First-principles data

When a surface As atom (bonded to 2 Ga and In, and to O of the adsorbate; 0.6 Å below the adsorbate-free surface's top heavy atom) beside intact adsorbed O3 on clean In$_{0.5}$Ga$_{0.5}$As(110) (at a coverage of 0.69/nm²) is calculated with PBEsol ΔSCF on r2SCAN+rVV10 geometries (remark: its lab check passed, but had no case like this; the alloy is an ordered stand-in; at best metastable, as a reacted form is lower), the XPS chemical shift of As 3d5/2 from the substrate component is 1.03 eV. We ran PBEsol ΔSCF on r2SCAN+rVV10 geometries on a surface As atom (bonded to H and 3 Ga; 0.4 Å below the adsorbate-free surface's top heavy atom) beside the adsorbed product of the step MeOH → OMe* + H* (MeOH dissociates at a bond to H) on clean GaAs(110) (at a coverage of 0.74/nm²) (remark: its lab check passed, but had no case like this; the product may have lower forms) and found that its XPS chemical shift of As 3d5/2 from the substrate component is 0.56 eV.